Formula	Symmetry	Case	Functional	Result
PtNi7	P-6m2	-2.4% biaxial strain in the (0001) plane	r2SCAN+rVV10	total magnetic moment per atom 0.65 μ_B/atom
tetragonal magnesium ruthenium cobalt carbide (MgRu2CoC)	P4/mmm	-	GGA-PBEsol	density of states N(E) averaged over approximately EF ± 0.2 eV 0.982 states/eV per atom; shear modulus (VRH average) 134.3 GPa; isotropic Young's modulus in the Voigt–Reuss–Hill (VRH) scheme 338.8 GPa; c11 522.0 GPa; c12 103.6 GPa; c13 117.6 GPa
triclinic strontium lanthanum aluminum germanide (SrLa2Al2Ge4)	P1	ordered, space group P1	r²SCAN	density of states N(E) averaged over approximately EF ± 0.4 eV 0.419 states/eV per atom; relative energy vs. Cm ordering -9.497 meV atom⁻¹
rhombohedral GaAl6P4As3	R3m	(0001) biaxial strain, ε = +0.8%	HSE	mean atomic volume 21.7 Å³/atom